Calculated properties

LAK predicts that WAl2Cu (P4/mmm, tetragonal) (constrained to the WPt2Cu lattice) has a near-Fermi-level density of states (DOS, window half-width ≈ 0.2 eV) of 0.528 states/eV per atom.

DFT-PBEsol predicts that PbTaO3 (Pm-3m, cubic) has a near-Fermi-level density of states (DOS, window half-width ≈ 0.2 eV) of 0.421 states/eV per atom.

DFT-r2SCAN predicts that Ta2NiSi2 (Immm, orthorhombic) has a near-Fermi-level density of states (DOS, window half-width ≈ 0.2 eV) of 0.220 states/eV per atom.

DFT-HSE06 gives Nb3Ir (Pm-3n, cubic) (biaxially strained by -0.5% in the (001) plane) a near-Fermi-level density of states (DOS, window half-width ≈ 0.2 eV) of 0.403 states/eV per atom, an energy relative to the unstrained structure of 1.450 meV per atom and a half-trace of the in-plane stress tensor (compression negative) of -2.740 GPa.